Formula	Space group	Case	Functional	Remark	Result
V_O near the SiO<sub>2</sub>/polar-face 4H-SiC interface (model 3)	-	0.8 Å into the amorphous SiO2 from interface 1, the Si face, (0001), of 4H-SiC against SiO2	TASK	one site in one model; a metastable level in HSE06; the same calculation in HSE06 missed its lab check	transition level above valence band of 4H-SiC (+2/+1) 0.23 eV
N-on-O substitution at the (101) wall between head-to-tail 90° domains in tetragonal PbTiO<sub>3</sub>	-	charge -1, defect at (0, 0.5, 0.5) of the non-polar parent's cell, one defect per 89 Å² of wall	r2SCAN on r2SCAN+rVV10 geometries	not checked against measurements; the periodic cell distorts the wall's potential step; uncorrected for its images' field, which can attract the wall	binding energy to the wall (positive if they attract) 0.120 eV; size of its energy difference between the two domains 0.050 eV
monoclinic ZrO<sub>2</sub>	No. 14	(Ca<sub>Zr</sub> + Cl<sub>O</sub>) complex, charge 0, spin 1/2, on the O site with 3 Zr at a mean 2.09 Å, about C1 symmetry	PBEsol on HSE06 geometries	this charge is never the stable one	net spin on all the Ca atoms 0.00 electrons; net spin on all the Cl atoms 0.17 electrons; net spin on all the O atoms 0.84 electrons; net spin on all the Zr atoms -0.01 electrons
TiC	No. 225	In diffusion by exchange with a vacancy, on C's site, paired with a vacancy of C	PBEsol on r2SCAN geometries	not checked against measurements; activation energies built on it missed their lab check	migration barrier (in all three dimensions) 3.06 eV; top of the highest hop in which the guest moves (above the lowest guest-vacancy pair) 1.86 eV
amorphous In-Ga-Zn oxide (In:Ga:Zn = 3:2:1)	-	In atom (bonded to 6 O; 3.87 Å from the defect) at an O vacancy (charge 0; the missing O was bonded to 1 In and 2 Ga; nearest metals In at 1.7 Å, Ga at 1.8 Å, Ga at 2.6 Å, Ga at 3.1 Å and In at 3.8 Å)	r²SCAN	not checked against measurements; a learned potential made the glass; with the core hole its sign may differ	initial-state In 1s binding-energy shift (relative to its element's mean in the defect-free film) -0.15 eV; initial-state In 1s binding-energy shift (relative to the same atom without the defect) -0.05 eV
reaction Hf(N(CH3)2)2CpN* + H* → Hf(N(CH3)2)CpN* + HN(CH3)2* on Hf/N-terminated HfN(100)	-	-	harmonic transition-state theory on rev-vdW-DF2	this method missed its lab check on barriers; a much lower path may exist	log10 of the forward rate constant in s⁻¹ (200 °C, per site at unit coverages) -7.5; log10 of the forward rate constant in s⁻¹ (300 °C, per site at unit coverages) -3.8; log10 of the forward rate constant in s⁻¹ (400 °C, per site at unit coverages) -1.2; log10 of the backward rate constant in s⁻¹ (300 °C, per site at unit coverages) -1.9
β-Si3N4(0001) with 6.0 NH2 and 6.0 NH per nm²	-	reaction N-SiH(NMe2)2* + NH2 → N-SiH(NMe2)(NMeCH2)* + NH3 (hydrogen abstraction by a radical; following N-H* + SiH(NMe2)3 → N-SiH(NMe2)2* + HNMe2; the grafted Si is bonded to one NH of the surface), 1.50 nm² cell	HSE06-D3(BJ)//r2SCAN+rVV10 with a ωB97M-V cluster correction	not checked against measurements	reaction energy (from the separated reactants to the separated products) -0.75 eV; reaction energy (from the separated reactants to the adsorbed products, before desorption) -0.92 eV; desorption energy of the gaseous product 0.17 eV
H/4H-SiC(0001) (1 ML, atop Si)	-	Cl atom (in ClF, which has no bond to the surface; bonded to F) of reacted ClF3 (split into ClF (with no bond to the surface) and 2 × F (on Si)), coverage 1.02 per nm²	PBEsol ΔSCF on r2SCAN+rVV10 geometries	other products may be lower; less sure, as electrons probably drifted into a level that the hole pulls down; a charge-transfer final state, so the main line may lie higher	core-level Cl 2p3/2 binding energy (from the vacuum level of the adsorbate-free surface, calibrated to one measured line) 204.82 eV
HfB<sub>2</sub>	No. 191	K diffusion by exchange with a vacancy, on Hf's site, paired with a vacancy of Hf	optB86b-vdW on r2SCAN geometries	not checked against measurements; activation energies built on it missed their lab check	migration barrier (within the (001) plane) 5.34 eV; upper bound on the migration barrier (in all three dimensions) 8.68 eV; top of the highest hop in which the guest moves (above the lowest guest-vacancy pair) 2.02 eV
amorphous Al2O3 with 7.2 OH per nm²	-	C atom (bonded to 3 H and N; one of 4 alike) of intact adsorbed Mo(NtBu)2(NMe2)2, coverage 0.45 per nm²	r2SCAN ΔSCF on r2SCAN+rVV10 geometries	its lab check passed, but had no case like this; one small patch, and a learned potential made the glass; the surface is metastable, as it has a lower form; at best metastable, as a reacted form is lower; a bond of the surface opens	core-level C 1s binding energy (from the vacuum level of the adsorbate-free surface, calibrated to one measured line) 290.68 eV
Cl_O in amorphous In-Ga-Zn-O (In:Ga:Zn = 2:1:1)	-	at an O site originally bonded to Ga at 1.83 Å, Ga at 1.84 Å, Zn at 2.03 Å	r²SCAN	a learned potential made the glass; not checked against measurements; one site in one model	Fermi level, counted upwards from the conduction band minimum, at which the ion takes two electrons and parts into a neutral O vacancy and a distant ion (charge +1) 0.20 eV
cubic Y2O3	Ia-3	Ni on Y's site, charge -2, spin 1/2, on the Y site with 6 O at a mean 2.28 Å, about C1 symmetry, nucleus: O with 3 Y at 2.16 to 2.22 Å, 2.95 Å from the atom with the most spin	r2SCAN on HSE06 geometries	-	quadrupole coupling eQVzz/h of ¹⁷O -0.87 MHz; net spin on the atom (in its Voronoi cell) 0.013 electrons
CH<sub>3</sub>CH(CH<sub>3</sub>)CH<sub>3</sub> adsorbate on the Al/Ru-terminated RuAl(110) facet	-	-	detailed balance with unit sticking on optB88-vdW//rev-vdW-DF2	the same calculation in rev-vdW-DF2 missed its lab check on binding energies	log10 of the desorption rate constant in s⁻¹ (200 °C) 8.9; log10 of the desorption rate constant in s⁻¹ (300 °C) 10.0; log10 of the desorption rate constant in s⁻¹ (400 °C) 10.7
reactant complex of the gas-phase oxidative addition RhCp + HBr → RhHCpBr	-	triplet	PW6B95-D3(BJ)//ωB97X-D3(BJ)	not checked against measurements	enthalpy at 298 K relative to the separated reactants -56.9 kJ/mol
adsorbate-free Mo(110)	-	band of the symmetric Mo-C stretch of CH2 bonded to C and three Mo (mixed with the skeletal bend at CH2 bonded to C and three Mo; skeletal bend at Mo bonded to C and 10 Mo; one mode per cell) at the reacting site before the step Et* → CH2=CH2* + H* (earlier: Et is adsorbed alone), 1.1 nm² cell	rev-vdW-DF2	such values missed their lab check in r2SCAN+rVV10	harmonic wavenumber 433 cm-1
Ta	Im-3m	randomly placed Ti atoms on Ta sites, 12.0 per 100 lattice sites	PBEsol	-	root-mean-square displacement of the atoms from their lattice sites 0.02 Å; largest principal strain against the perfect crystal at equal volume (in any cell, uncertain by up to 2 points) 0.4 %
an extra Sn atom in amorphous SiBCN with 8% H	-	mean over cells' lowest sites	PBEsol on r2SCAN geometries	not checked against measurements; the glass is a bond-switching model; the guest binds to a flaw of the glass in some cells; this method may prefer other sites; a charge between them is left out, as it didn't stay on the guest	transition level above valence band (+2/0) 0.40 eV
zircon-type HfSiO<sub>4</sub>	-	(N<sub>O</sub> + Si<sub>Hf</sub>) complex, charge -2, spin 1/2, about C1 symmetry, nucleus: Si with 1 N at 1.68 Å and 2 O at 1.77 to 1.79 Å, part of the defect and with the most spin	DD-PBE0 on HSE06 geometries	the isotropic part lacks core polarization	isotropic ²⁹Si hyperfine coupling a -2104 MHz; axial ²⁹Si hyperfine coupling b (A∥ = a + 2b) -59.6 MHz
a single Na adatom on bare AlN(10-10)	-	-	r2SCAN+rVV10	-	distance to the nearest N atom (at the easiest hop's saddle) 2.29 Å; height above the clean surface's outermost atom (at the easiest hop's saddle) 2.13 Å; Bader charge (at the easiest hop's saddle) 0.78 e; magnitude of its Hirshfeld spin moment (at the easiest hop's saddle) 0.27 μB
amorphous In-Ga-O with In:Ga = 1:5	-	Ga atom (neighbours O at 1.83, 1.85 and 1.87 Å; H at 1.52 Å; nearest metal Ga at 2.83 Å; 1.52 Å from the defect) at an O vacancy holding two H (charge 0; as two H on metals; the missing O was bonded to 3 Ga; nearest metals Ga at 1.9 Å, Ga at 1.9 Å, Ga at 2.1 Å, Ga at 3.1 Å and Ga at 3.6 Å)	LAK ΔSCF on r2SCAN geometries	not checked against measurements; a learned potential made the glass	core-level Ga 2p binding-energy shift (relative to its element's mean in the defect-free film) -0.50 eV
magnesium- and hafnium-codoped wurtzite GaN, with 16.7% and 16.7% of cation sites occupied, respectively	-	(0001) film at 0% biaxial strain, one quasi-random Ga32Mg8Hf8N48 cell	r2SCAN+rVV10	not checked against measurements	static permittivity perpendicular to c (at fixed strain) 10.16; static permittivity along c (at fixed strain) 12.33
monoclinic HfO<sub>2</sub>(001), aminated, with areal densities of 3.8 nm⁻² bridging NH<sub>2</sub> and 3.8 nm⁻² bridging OH	-	recoil ejection of O from the surface, kick along the outward normal to the O atom, which has 2 O-Hf bonds to the surface and lies 1.25 Å below the highest atom, 1.06 nm² cell at 0 K, one trajectory after a recoil of 11.03 eV	r2SCAN molecular dynamics	-	greatest force pulling the O back 5.58 eV/Å; rise of the O at the greatest force 0.80 Å; angle of its flight from the normal (as the O comes clear) 17 degrees; kinetic energy of its lateral motion (as the O comes clear) 0.10 eV; kinetic energy of the slab (as the O comes clear) 0.51 eV; largest displacement in the slab (as the O comes clear) 0.32 Å
Si3N4 on Si(111)	-	N atom (bonded to 3 Si at 1.76 to 1.80 Å; 5.1 Å from the defect's centre; 2.9 Å into the amorphous Si3N4 from the other interface) at an N vacancy (charge 0; spin moment 1 μB; 4.2 Å into the amorphous Si3N4 from the interface) in a stack	HSE06	one small model of the interface; atoms move off their sites	intrinsic-atomic-orbital (IAO) charge of N (ground state) -1.07 e
gold (100) surface, bare before adsorption, with 17.8 × 10¹⁴ F atoms/cm² adsorbed	-	removal of one surface atom as AuF(g), 1.34 nm² cell	RPBE//r2SCAN+rVV10	not checked against measurements; a rebuilt layer, which a real surface needn't reach; an upper bound	removal energy (at the easiest site found, with any ligands taken from the surface) 1.49 eV
wurtzite GaN	P63mc	B on Ga's site next to Ca on Ga's site, charge -1	r²SCAN	-	Bader charge of N (one atom 3.6 Å from the defect's centre) -1.66 e; Bader charge of Ga (mean over 2 atoms 3.9 Å from the defect's centre) 1.60 e; Bader charge of Ga (one atom 4.3 Å from the defect's centre) 1.61 e; Bader charge of Ga (one atom 4.6 Å from the defect's centre) 1.61 e
an N vacancy near the interface of SiO2 on GaN(1-100)	-	3.3 Å into the GaN from interface 1, at a site bonded to 4 Ga	TASK	one site in one model; the same calculation in HSE06 missed its lab check	transition level above valence band of GaN (+3/+1) 0.09 eV; transition level above valence band of GaN (+1/0) 2.65 eV; transition level above valence band of GaN (0/-1) 2.77 eV
amorphous Si<sub>40</sub>C<sub>44</sub>H<sub>60</sub> (SiC:H, [H] = 42 at.%)	-	reaction Si-CH3 + H2S → Si-SH + CH4 of one molecule with one Si-CH3 bond, at one 1.89 Å bond picked as typical, with the attacked Si bonded to 4 C, and the leaving C to 3 H and 1 Si at angles of 111°, 111° and 112° to the bond	rev-vdW-DF2 on r2SCAN+rVV10 geometries	barely checked against measurements; the glass is a bond-switching model; probably about 0.2 eV too low, to judge by coupled cluster on molecules	transition-state energy (relative to the free gas and the empty glass) 2.40 eV; activation barrier (from the molecule's lowest state beside the bond) 1.53 eV
gas-phase abstraction MoH2(EtCp)2 + NH2 → MoH(EtCp)2 + NH3	-	-	PW6B95-D3(BJ)//ωB97X-D3(BJ)	the same calculation in ωB97M-V missed its lab check on activation energies	activation enthalpy at 298 K (from separated reactants, doublet path) -15.6 kJ/mol
Pb<sub>2</sub>ZrTiO<sub>6</sub>	No. 160	point defect Nb<sub>Pb</sub>, on the 3a site with 9 O neighbours at a mean 2.77 Å	r²SCAN	-	distance from the Nb atom to its nearest neighbour, O (charge +3) 1.89 Å; displacement of the Nb atom from the lattice site (charge +3) 0.80 Å; distance from the Nb atom to its nearest neighbour, O (charge +2) 1.99 Å; displacement of the Nb atom from the lattice site (charge +2) 0.81 Å; distance from the Nb atom to its nearest neighbour, O (charge +1) 2.06 Å; displacement of the Nb atom from the lattice site (charge +1) 0.98 Å
hydroxylated hexagonal La2O3(0001), with 10.0 OH per nm²	-	surface O atom (bonded to 2 H and 2 La; donating an H bond to O; 0.2 Å above the adsorbate-free surface's top heavy atom) beside reacted B2H6 (rearranged), coverage 0.83 per nm²	r2SCAN ΔSCF on r2SCAN+rVV10 geometries	its lab check passed, but had no case like this; one of several forms of this termination; the surface is metastable, as it has a lower form; the substrate's O line converged slowly; other products may be lower; a little less sure, as it converged slowly	core-level O 1s binding-energy shift (relative to the substrate's own line) 4.30 eV; final-state (screening) part of the O 1s shift (relative to the substrate's own line) 1.97 eV
amorphous In-Zn-O with In:Zn = 1:2	-	Zn atom (bonded to 4 O; 2.94 Å from the defect) at an O vacancy with one H 2.9 Å away (charge -1; as H on metal; the missing O was bonded to 4 Zn; the metals nearest to the vacant site are Zn at 1.5 Å, Zn at 1.6 Å, Zn at 1.8 Å, Zn at 2.3 Å and Zn at 3.2 Å)	r²SCAN	not checked against measurements; a learned potential made the glass; it may ionize in a larger cell; metals trap two of the electrons, and in HSE06 such forms are almost never as stable as charge +1; without the cell's charged background, about 0.2 eV higher per unit of positive charge; with the core hole its sign may differ	initial-state Zn 1s binding-energy shift (relative to its element's mean in the defect-free film) 0.05 eV; initial-state Zn 1s binding-energy shift (relative to the same atom without the defect) -0.08 eV
hydroxylated TiO<sub>2</sub> (anatase) (001), 4.7 terminal OH/nm^2	-	reaction O-H* + Si2Cl6 → O-Si(SiCl3)Cl2* + HCl (first ligand exchange; SiCl3 = trichlorosilyl), 1.28 nm² cell	ωB97M-V//r2SCAN+rVV10	not checked against measurements; a more strongly bound state lies off this path	adsorption energy before reaction (negative if bound) -0.71 eV